Computed values

When AlCl3 adsorbed on the Al/Ni-terminated (110) surface of NiAl at an acetylacetonate precoverage of 2.4 nm⁻² (1.64 nm² cell, acac: acetylacetonate) is calculated with RPBE//rev-vdW-DF2 (remark: the same calculation in rev-vdW-DF2 missed its lab check on clean surfaces), the adsorption energy (negative if bound) is -0.07 eV.
When a single adatom of Ru at a step of type A (square microfacet) on Ru(0001), its edge row having W in every third site is calculated with DFT-PBEsol (remark: the same calculation in r2SCAN+rVV10 missed its lab check on metal adatoms; the added element's arrangement is assumed), the adsorption energy at the step's foot, from the free atom (negative if bound) is -7.557 eV.
When adsorbed Rh(acac)(CO)2 → adsorbed Rh(acac)(CO) + adsorbed CO on Rh(111) pre-covered by C2H5 at 5.1 nm⁻² (1.57 nm² cell, acac: acetylacetonate) is calculated with rev-vdW-DF2, the Rh-C distance in the transition state (breaking bond) is 2.58 Å, the magnitude of the transition state's imaginary frequency (rigid slab) is 226 cm-1, the net Bader charge on the adsorbate in the transition state is -0.50 e and the zero-point correction to the forward barrier is -0.02 eV.
When B diffusion along the Σ11 (113)[1-10] symmetric tilt grain boundary in bcc Mo is calculated with RPBE (remark: the same calculation in r2SCAN missed its lab check), the migration barrier of the interstitial B (along [1-10]) is 1.97 eV and the migration barrier of the interstitial B (along [33-2]) is 3.69 eV.
We ran DFT (r2SCAN) on substitutional silver on an molybdenum site in a-Mo2C (mean over sites) (remark: a learned potential made the glass) and found that its Bader charge of Ag is -0.31 e, its Bader volume of Ag is 15.8 Å³, its magnetic moment of Ag is 0 μB and its distance from Ag to its nearest atom is 2.35 Å.
We ran r2SCAN+rVV10 on Ti-doped polar orthorhombic Hf0.5Zr0.5O2 (Pca2₁) with Ti on 12.5% of cation sites (clamped to the polar phase's (001) plane at -2% biaxial strain, in its own lowest orientation, one quasi-random Hf14Zr14Ti4O64 cell) and found that its effective coordination number of Ti is 5.9, its mean bond length of Ti is 2.004 Å, its effective coordination number of Hf is 6.7, its mean bond length of Hf is 2.126 Å, its effective coordination number of Zr is 6.7 and its mean bond length of Zr is 2.140 Å.
When a defect pair of B in an interstitial position and a W vacancy in WSi2 in I4/mmm, no. 139 (in a hole beside the vacant site) is calculated with RPBE (remark: not checked against measurements), the formation energy relative to that of off-center B on W's site is -0.36 eV, the formation energy relative to that of B's most stable site (extreme W-rich limit, where a native defect costs no energy) is 6.91 eV, the formation energy relative to that of B's most stable site (extreme Si-rich limit, where a native defect costs no energy) is 0.00 eV and the formation energy relative to that of B's most stable site (chemical potentials midway between their two extremes) is 3.27 eV.
When amorphous indium-zinc oxide (1:3 In:Zn) (defect-free) is calculated with DFT (r2SCAN) (remark: such values missed their lab check; a learned potential made the glass), the mean size of the quadrupole coupling C_Q of ⁶⁷Zn (highest of 7 quenched samples) is 21.4 MHz and the scatter (1σ) of the mean size of the quadrupole coupling C_Q of ⁶⁷Zn (over 7 quenched samples) is 0.9 MHz.
When one He atom in vitreous La2Si2O7 (at one cell's lowest site, centred 2.62 Å from the nearest atom of the undisturbed glass, closest contact He to O 2.63 Å) is calculated with r2SCAN on r2SCAN+rVV10 geometries (remark: not checked against measurements; a learned potential made the glass), the solution energy (from the free gas, negative if bound) is 0.08 eV.
When a defect pair of a substitutional B impurity at the Ga site and a substitutional Mn impurity at the Ga site in GaN (charge +2, spin 1, about Cs symmetry, nucleus: Ga with 4 N at 1.93 to 2.01 Å, 3.18 Å from the atom with the most spin, mean of 2 alike) is calculated with DD-PBE0 on HSE06 geometries (remark: the isotropic part lacks core polarization), the isotropic ⁶⁹Ga hyperfine coupling a is 27.4 MHz and the axial ⁶⁹Ga hyperfine coupling b (A∥ = a + 2b) is 2.28 MHz.
We ran r2SCAN ΔSCF on r2SCAN+rVV10 geometries on a C atom (in C6H18N3Sn; bonded to 3 H and N; one of 6 alike) of the adsorbed product of the step N-H* + Sn(NMe2)4 → N-Sn(NMe2)3* + HNMe2 on AlN(10-10) with one NH2 on each surface Al atom and one H on each surface N atom (coverage 1.08 per nm²) (remark: not checked against measurements; the product may have lower forms) and found that its core-level C 1s binding-energy shift (relative to C bonded to 3 H and N in gaseous Sn(NMe2)4) is -1.67 eV, its initial-state part of the C 1s shift (relative to C bonded to 3 H and N in gaseous Sn(NMe2)4) is -0.66 eV and its final-state (screening) part of the C 1s shift (relative to C bonded to 3 H and N in gaseous Sn(NMe2)4) is -1.01 eV.
We ran r2SCAN ΔSCF on HSE06 geometries on an N atom (bonded to 1 Ge at 1.90 Å and 3 Ga at 1.98 to 2.00 Å; bonded to the added Ge; 1.5 Å into the GaN from the interface at the Ga face (0001) of GaN) at a Ga dangling bond (backed by three N) with Ge in place of the Ga (charge +1; spin moment 1 μB; 0.9 Å into the GaN from the interface at the Ga face (0001) of GaN) in a stack of Al2SiO5 on GaN(0001) (remark: atoms' shifts narrowly missed their lab check; one small model of the interface; the mean of any spin-split line) and found that its core-level N 1s binding-energy shift (relative to the same atom without the defect) is 0.91 eV.
When an O atom (neighbours In at 2.06 Å (which has 5 O), In at 2.10 Å (6 O), In at 2.15 Å (6 O), In at 2.23 Å (5 O)) in a-InGaZnO (In:Ga:Zn = 4:1:1) (defect-free, quenched sample 6, 1 eV broadening, energy scale calibrated to ZnO's measured peak) is calculated with r2SCAN with half a core hole (remark: not checked against measurements; a learned potential made the glass), the peak cross-section of the O K-edge absorption (1st of 3 peaks) is 1.12 Mb, the peak cross-section of the O K-edge absorption (2nd of 3 peaks) is 1.14 Mb and the peak cross-section of the O K-edge absorption (3rd of 3 peaks) is 0.36 Mb.
We ran rev-vdW-DF2//r2SCAN+rVV10 on the ligand transfer F* + TiCl4 → Cl* + TiFCl3, which hands Cl to a top Hf atom (originally bonded to 6 F; already with 1 Cl in place of as many F) on HfF4(100) (1.52 nm² cell) (remark: r2SCAN+rVV10 missed its lab check on barriers; a lower path may exist; the barrier may be largely the molecule's release from another site) and found that its activation barrier (from the adsorbed state) is 1.01 eV, its transition-state energy (relative to the separated reactants) is 0.48 eV and its reverse barrier (from the adsorbed products) is 0.59 eV.
When an O atom (bonded to 1 In, 1 Ga and 2 Zn; 3.05 Å from the defect) at interstitial H (charge -1; as H on metal; nearest metals Ga at 1.7 Å, In at 1.9 Å, In at 2.3 Å, Zn at 3.2 Å and Ga at 3.5 Å) in a-InGaZnO (In:Ga:Zn = 3:1:2) is calculated with DFT (r2SCAN) (remark: not checked against measurements; a learned potential made the glass; usually not the lowest form at this charge; without the cell's charged background, about 0.2 eV higher per unit of positive charge; with the core hole its sign may differ), the initial-state O 1s binding-energy shift (relative to its element's mean in the defect-free film) is 0.47 eV and the initial-state O 1s binding-energy shift (relative to the same atom without the defect) is 0.08 eV.
We ran hybrid DFT (HSE06) on interstitial hydrogen in amorphous indium magnesium oxide (In:Mg = 5:1) (145-atom sample no. 1, Fermi level at the conduction band minimum, against ½H2) (remark: a learned potential made the glass; not checked against measurements) and found that its formation energy at the most stable site (charge +1) is -1.43 eV, its formation energy at the most stable site (charge -1, counting only the hydride at -1) is 0.99 eV and its formation energy at the most stable site (charge -1, as a hydroxyl beside two trapped electrons) is 0.50 eV.
When a free-standing (001) film of 6 cation layers cut from polar orthorhombic (Pca21) HfO2 (polar axis c, 1×2 cell, with 2 × (OH⁻ added on the positive face and H⁺ added on the negative face), doped with 2 Lu for Hf and 1 O vacancy per 52 Å² cell, dopants in the outermost cation layer at the polarization's negative face) is calculated with r2SCAN+rVV10 (remark: not checked against measurements; sensitive to the arrangement of H), the change on doping in the vacuum-level step (polarization's positive face minus polarization's negative face) is -0.94 eV.
When Ca on Ga's site next to Ti on Ga's site in β-Ga2O3 in C2/m (charge +1, spin 1/2, on the Ga site with 6 O at a mean 2.00 Å and the Ga site with 6 O at a mean 2.00 Å, about C1 symmetry, nucleus: O with 3 Ga at 1.86 to 1.95 Å, 2.76 Å from the atom with the most spin) is calculated with DD-PBE0 on HSE06 geometries, the isotropic ¹⁷O hyperfine coupling a is -8.27 MHz, the axial ¹⁷O hyperfine coupling b (A∥ = a + 2b) is -7.13 MHz, the quadrupole coupling eQVzz/h of ¹⁷O is 6.72 MHz and the net spin on the atom (in its Voronoi cell) is 0.038 electrons.
When the band of the O-H stretch of OH bonded to Ga (one mode per cell) at the reacting site before the step O-H* + HfCl4 → O-HfCl3* + HCl on a-InGaZnO4 terminated by OH at an areal density of 6.9 nm⁻² (1.2 nm² cell) is calculated with r2SCAN+rVV10 (remark: one small patch, and a learned potential made the glass), the mean length of the stretching bonds is 0.961 Å and the Cartesian force constant between the bond's two atoms (along the bond) is 50.2 eV/Å².
We ran r2SCAN+rVV10 on the reaction SiH(NMe2)3 → SiH(NMe2)2* + NMe2* (dissociative adsorption) on bare α-Al2O3(0001) (1.37 nm² cell) (remark: so low a frequency is only rough) and found that its lower bound on the transition state's imaginary frequency is 194 cm-1.
When an O atom (bonded to 1 Ga and 2 Zn; 3.78 Å from the defect) at an O vacancy (charge 0; the missing O was bonded to 2 Ga and 1 Zn; nearest metals Ga at 1.5 Å, Ga at 1.6 Å, Zn at 3.3 Å, Ga at 3.3 Å and Ga at 3.5 Å) in amorphous gallium-zinc oxide (2:1 Ga:Zn) is calculated with DFT (r2SCAN) (remark: not checked against measurements; a learned potential made the glass; with the core hole its sign may differ), the initial-state O 1s binding-energy shift (relative to its element's mean in the defect-free film) is -0.33 eV and the initial-state O 1s binding-energy shift (relative to the same atom without the defect) is -0.09 eV.
We ran DFT (r2SCAN) on N_O-F complex near the a-SiO2/a-InGaZnO4 interface (3.0 Å into the amorphous InGaZnO4 from interface 1) (remark: one site in one model; a metastable level in HSE06; the glass itself may hold the carrier; includes a wider rearrangement of the stack; an unsure charge correction; its depth differs with its charge; the same calculation in HSE06 missed its lab check) and found that its transition level above valence band of amorphous InGaZnO4 (+6/+5) is 0.68 eV, its transition level above valence band of amorphous InGaZnO4 (+3/+2) is 1.05 eV and its transition level above valence band of amorphous InGaZnO4 (+2/+1) is 1.27 eV.
When a surface O atom (bonded to 3 Hf, and to Zr of the adsorbate; 1.2 Å below the adsorbate-free surface's top heavy atom) beside the adsorbed product of the step O-Zr(C5H5)(NMe2)2* + H2O → O-Zr(C5H5)(NMe2)(OH)* + HNMe2 (earlier: ZrCp(NMe2)3 binds at O-H and loses NMe2 as HNMe2) on hydroxylated monoclinic HfO2(-111), with 2.3 terminal OH and 2.3 bridging OH per nm² (coverage 0.76 per nm²) is calculated with r2SCAN on r2SCAN+rVV10 geometries (remark: the product may have lower forms), the Bader charge of O (ground state) is -1.35 e and the Bader charge of O (with the core hole, counting its charge) is -0.83 e.
We ran hybrid DFT (HSE06) on Cu on Ge's site in diamond-cubic Ge in Fd-3m (at the measured lattice, charge -2, spin 1/2, about Cs symmetry, nucleus: Ge with 4 Ge at 2.45 to 2.47 Å, 5.95 Å from the atom with the most spin, mean of 2 alike) (remark: probably depends on the cell's size; sensitive to the k-mesh; the isotropic part lacks core polarization) and found that its principal ⁷³Ge hyperfine value (smallest in size) is -9.92 MHz, its principal ⁷³Ge hyperfine value (middle in size) is -10.3 MHz and its principal ⁷³Ge hyperfine value (largest in size) is -16.9 MHz.
When Be interstitial in a-NbN (relaxed from the largest voids, mean over sites) is calculated with RPBE on r2SCAN geometries (remark: not checked against measurements; a learned potential made the glass; the glass settled further at some sites), the solution energy (against bulk Be) is -0.15 eV.
When a substitutional Ga impurity at the P site in InP (charge -1, spin 1/2, about C1 symmetry, nucleus: P with 4 In at 2.56 to 2.57 Å, 4.24 Å from the atom with the most spin) is calculated with DD-PBE0 on HSE06 geometries, the net spin on the atom (in its Voronoi cell) is 0.057 electrons.
When near-surface F out-diffusion in tetragonal MoSi2(112) (Si-terminated) (the most weakly bound atom of an adsorbed layer of 4.8 F atoms/nm² (4 per cell), with the others left on the surface, from its most stable site 2.15 to 4.3 Å deep to that up to 2.15 Å deep) is calculated with r2SCAN+rVV10 on rescaled rev-vdW-DF2 geometries (remark: not checked against measurements; metastable, as a structure with a displaced host atom lies lower; not the effective barrier, as the route passes a lower minimum that would trap the atom), the energy of the saddle point relative to the starting site (without zero-point energy) is 1.23 eV.
When La on In's site in InAl3P4 in P-43m (an ordered alloy) is calculated with r2SCAN with HSE06 band edges + a polaron self-interaction correction (remark: less sure for a partly filled d or f shell; may be too deep; the host's gap may be too narrow), the transition level above valence band (+1/0) is 0.20 eV and the transition level below conduction band (+1/0) is 2.20 eV.
When the reaction MoO2Br2* + H* → MoO2Br* + HBr* on Si-terminated Mo5Si3(110) is calculated with RPBE//rev-vdW-DF2 (remark: a much lower path may exist), the activation barrier from the separately adsorbed reactants is 1.41 eV.
We ran ωB97M-V/SMD//B3LYP-D4 with no outer waters on the neutral complex [MoO(C5H7O2)(OH)2(H2O)] in water (distorted octahedral, doublet, ligand bound by 2 carbonyl O; ligand, in any protonation state: acetylacetonate) and found that its Wiberg bond order from Mo to the ligand's carbonyl O is 0.43, its Wiberg bond order from Mo to oxo is 1.86, its Wiberg bond order from Mo to hydroxide is 0.73 and its Wiberg bond order from Mo to water is 0.13.
When a single quintuple layer of Ga2SSe2 in the α-In2Se3 type with Se-Ga-S-Ga-Se atomic sheets from the bottom (in a form with sixfold metals and the middle anion centred (AbCaB), on the polar form's lattice) is calculated with HSE06 on r2SCAN+rVV10 geometries (remark: not checked against measurements), the energy relative to the polar form is 668.74 meV per 5-atom cell.
When an additional Cl atom in a-Ta4N5 (in one cell, at the most stable site, with nearby atoms Ta 2.43, Ta 2.57, Ta 2.72, Ta 3.11 Å away) is calculated with DFT (r2SCAN) (remark: a most stable site has a host atom moved to another place, and a lower one may have been missed; a learned potential made the glass), the vibrational frequency of Cl in the fixed host (lowest of three modes) is 175 cm⁻¹, the vibrational frequency of Cl in the fixed host (middle of three modes) is 244 cm⁻¹ and the vibrational frequency of Cl in the fixed host (highest of three modes) is 319 cm⁻¹.